At the DFT (PBEsol) level, tetragonal Hf2GeSiTe2 (P-4m2) shows a density of states within about 0.4 eV of the Fermi level of 0.176 states/eV per atom. At the vdW-DF level, monoclinic Ta2WMo (C2/m) shows a density of states within about 0.4 eV of the Fermi level of 0.687 states/eV per atom. According to TPSS, rhombohedral WRu3O8 (R-3) has a density of states within about 0.4 eV of the Fermi level of 0.605 states/eV per atom. According to LAK, a neutral Ir vacancy in B2 IrAl (Pm-3m) (32-atom cell) (remark: doubtful) has a density of states within about 0.4 eV of the Fermi level of 0.168 states/eV per atom. According to DFT (PBEsol), tetragonal GaSb (P4/nmm) (remark: doubtful: it relaxed to a cell whose proportions differ from the given one's by over 8%) has a density of states within about 0.4 eV of the Fermi level of 0.326 states/eV per atom. According to DFT (PBEsol), NbSn2S3Se3 (P3m1) has a density of states within about 0.4 eV of the Fermi level of 0.237 states/eV per atom. At the r2SCAN meta-GGA level, AgSnSe2 (R-3m) shows a density of states within about 0.4 eV of the Fermi level of 0.246 states/eV per atom. According to DFT (PBEsol), rhombohedral TiMoC2 (R-3m) has a density of states within about 0.4 eV of the Fermi level of 0.344 states/eV per atom. According to MS2, an In-for-Si substitution (InSi) in tetragonal YNi2Si2 (I4/mmm) (on 1 of 10 sublattice sites) has a density of states within about 0.4 eV of the Fermi level of 0.565 states/eV per atom. According to DFT (PBEsol), P substituting for Ge in Si2CGe (P-4m2) (1 in 8) has a density of states within about 0.4 eV of the Fermi level of 0.188 states/eV per atom. At the LAK level, a neutral native N interstitial (N(i)) in hexagonal TaNbN2 (P-6m2) (supercell of 32 atoms) shows a density of states within about 0.4 eV of the Fermi level of 0.120 states/eV per atom. According to DFT-LDA, F substituting for O in HfTiNO (R3m) (14.3% F) has a density of states within about 0.4 eV of the Fermi level of 0.434 states/eV per atom. At the DFT (PBEsol) level, orthorhombic ZrP2 (Pnma) shows a density of states within about 0.4 eV of the Fermi level of 0.182 states/eV per atom. According to SCAN, orthorhombic Fe2PtNi9 (Cmmm) has a density of states within about 0.4 eV of the Fermi level of 0.813 states/eV per atom, a spin polarisation near the Fermi level of -61.40 % and a largest spin moment on one atom of 3.126 μB. According to AM05, the orthorhombic PtSi(010) surface (t_film = 3.6 Å) (remark: doubtful: the result may have an error that comes from the set-up or the analysis) has a density of states within about 0.4 eV of the Fermi level of 0.675 states/eV per atom. At the DFT (PBE) level, triclinic Rb (P1) shows a density of states within about 0.4 eV of the Fermi level of 0.900 states/eV per atom. Experimentally, ZrN (Fm-3m) has a shear modulus of 157 GPa (cubic rocksalt), a Young's modulus of 510 GPa (fcc), a C11 of 471 GPa (rock salt), a C12 of 88 GPa (rock salt) and a C44 of 138 GPa (rock salt). At the DFT (PBEsol) level, rock-salt ZrN (Fm-3m) shows a density of states within about 0.4 eV of the Fermi level of 0.324 states/eV per atom, a shear modulus (Hill average) of 162.0 GPa, a Young's modulus (Hill average) of 405.1 GPa, an elastic constant C11 of 599.8 GPa, an elastic constant C12 of 105.6 GPa and an elastic constant C44 of 121.4 GPa. According to DFT (PBEsol), a neutral C vacancy in TaNbC2 (R-3m) (28-atom cell) has a density of states within about 0.4 eV of the Fermi level of 0.349 states/eV per atom. According to DFT (PBEsol), Pb2CGe (P-4m2) has a density of states within about 0.4 eV of the Fermi level of 0.355 states/eV per atom. According to DFT (PBE), a neutral Mo vacancy (VMo) (site 2 of 2) in trigonal MoSiC2 (P3m1) (supercell of 32 atoms) has a density of states within about 0.4 eV of the Fermi level of 0.430 states/eV per atom. According to r2SCAN meta-GGA, a neutral Te-on-Mo antisite (TeMo) (next to 2 Mo, 1 Se and 5 Te) in a sheet of Mo4SSeTe6 (supercell of 24 atoms) has a density of states within about 0.4 eV of the Fermi level of 0.360 states/eV per atom. At the PBE+D3(BJ) level, trigonal AuCdSn2 (P-3m1) shows a density of states within about 0.4 eV of the Fermi level of 0.365 states/eV per atom. At the optB86b-vdW level, orthorhombic LaB2 (Fmmm) shows a density of states within about 0.4 eV of the Fermi level of 0.613 states/eV per atom. At the vdW-DF-C09 level, trigonal TaPt2S4Se2 (P-3m1) shows a density of states within about 0.4 eV of the Fermi level of 0.291 states/eV per atom. According to optB86b-vdW, a neutral Si vacancy (VSi) (site 3 of 3) in trigonal GeSi3C3Sn (P3m1) (supercell of 32 atoms) has a density of states within about 0.4 eV of the Fermi level of 0.171 states/eV per atom. At the rev-vdW-DF2 level, a neutral Mo-on-Ta antisite (MoTa) in hexagonal MoTaTe4 (P-6m2) (supercell of 24 atoms) (remark: doubtful: the cells may differ in a second way, such as a distortion that only some of them made, so their differences needn't come from the stated change) shows a density of states within about 0.4 eV of the Fermi level of 0.354 states/eV per atom. At the GFN1-xTB (tight binding) level, orthorhombic NbW2MoSe8 (Pmm2) shows a density of states within about 0.4 eV of the Fermi level of 0.317 states/eV per atom. At the LAK level, an Au-for-Ni substitution (AuNi) (site 2 of 3) in monoclinic PtNi3Si4 (Pm) (16.7% Au doping) shows a density of states within about 0.4 eV of the Fermi level of 0.289 states/eV per atom. At the rev-vdW-DF2 level, face-centered cubic Ti shows a density of states within about 0.4 eV of the Fermi level of 1.639 states/eV per atom. According to DFT (PBE), an Al-for-Ge substitution (AlGe) (site 3 of 3) in monoclinic Ni4SiGe3 (Pm) (8.33% Al doping) has a density of states within about 0.4 eV of the Fermi level of 0.316 states/eV per atom. At the r2SCAN meta-GGA level, an Au-for-Cu substitution (AuCu) in trigonal Cu2Al3 (P-3m1) (on 1 of 12 sublattice sites) shows a density of states within about 0.4 eV of the Fermi level of 0.233 states/eV per atom. At the r²SCAN+D3(BJ)-ATM level, a neutral Si vacancy (VSi) (6-fold site) in hexagonal TiReSi (P-62m) (supercell of 27 atoms) shows a density of states within about 0.4 eV of the Fermi level of 0.523 states/eV per atom.